First-principles data

| Formula | Symmetry | System | Functional | Remark | Result |
|---|---|---|---|---|---|
| CuLi2O4Rh | P2/m | point defect Au_Cu, 1 in 4 | r2SCAN | doubtful | substitution energy 1.68 eV |
| AcMgO6Re | P312 | - | r2SCAN | - | lattice constant a 5.238 Å; lattice constant c 5.277 Å |
| MgZn2S2Te | Imm2 | (100) surface, 10.0 Å film | PBEsol+D3(BJ) | - | electron affinity 3.61 eV |
| Cd2In2O5 | R3m | - | HSE06 | - | computed smallest direct gap 1.602 eV; hole mass (harmonic mean over directions) 1.881 m_e |